First-principles data

Crystal, Symmetry, Case, Method, Remark, Result
low-density a-InGaZnO4 (ρ = 4.75 g/cm³), -, "O atom (bonded to 1 In and 3 Ga; 3.41 Å from the defect) at an O vacancy holding one H (charge -1; as H on metal; the missing O was bonded to 1 In, 1 Ga and 2 Zn; nearest metals Zn at 1.7 Å, Ga at 2.0 Å, Zn at 2.3 Å, In at 2.5 Å and Zn at 3.2 Å)", r2SCAN, "not checked against measurements; a learned potential made the glass; it may ionize in a larger cell; metals trap two of the electrons, and in HSE06 such forms are almost never as stable as charge +1; without the cell's charged background, about 0.2 eV higher per unit of positive charge; with the core hole its sign may differ", initial-state O 1s binding-energy shift (relative to its element's mean in the defect-free film) 0.53 eV; initial-state O 1s binding-energy shift (relative to the same atom without the defect) -0.25 eV
amorphous oxide of In and Zn in the atomic ratio 1:3, -, "O atom (bonded to 2 In and 2 Zn; 3.09 Å from the defect) at interstitial H (charge -1; as H on metal; nearest metals Zn at 1.7 Å, Zn at 1.8 Å, In at 2.7 Å, Zn at 2.7 Å and Zn at 2.9 Å)", HSE06 on r2SCAN geometries, such values missed their lab check; a learned potential made the glass; usually not the lowest form at this charge, quadrupole coupling C_Q of ¹⁷O -1.36 MHz
fluorinated α-Al2O3 (0001) surface with an F coverage of 10.2 nm⁻², -, "ligand transfer F* + Al(CH3)3 → CH3* + AlF(CH3)2, which hands CH3 to a top Al atom (originally bonded to 2 O and 2 F), in-plane supercell area: 1.37 nm2", ωB97M-V//r2SCAN+rVV10, r2SCAN+rVV10 missed its lab check on barriers; a higher saddle may lie on the way; the saddle may be that of another motion; the starting site has a lower form, "activation barrier (from the adsorbed state) 0.13 eV; transition-state energy (relative to the separated reactants) -1.32 eV; reverse barrier (from the adsorbed products) 0.32 eV; overall barrier (largest rise from any state to a later one, desorption included) 1.16 eV"
beta-silicon nitride, P63/m, "Cd atom occupying a Si lattice site, net magnetization 2 μB (q = 0), 1 μB (q = -1)", HISS, the spin is unsure, mass-weighted displacement ΔQ between the charge states (0/-1) 1.49 amu^½ Å; largest displacement of an atom between the charge states (0/-1) 0.10 Å